First-principles data

Experiment gives Pt (Fm-3m) a C44 of 76.5 GPa (single crystal, 300 K). At the GGA-PBEsol level, Pt (Fm-3m) shows an elastic tensor component C44 of 79.62 GPa.